Simulation summary

| Compound | Symmetry | Method | Remark | Excess enthalpy over a mechanical mixture of C2/m Sr6S5Se and C2/m Sr6Te5Se [meV per atom] |
|---|---|---|---|---|
| Sr6Te4SSe | C2/m | HSE12s | doubtful: it includes the strain energy of another functional's geometry | 24.68 |